Within SevenNet-0 (machine-learned potential), BaZnGa2Al (space group No. 119) is found to have a c44 of 11.13 GPa, a VRH Poisson's ratio of 0.380, a longitudinal acoustic velocity (polycrystalline average) of 3.221 km s⁻¹, a polycrystalline transverse sound velocity of 1.416 km s⁻¹ and a Debye temperature (elastic) of 167.7 K.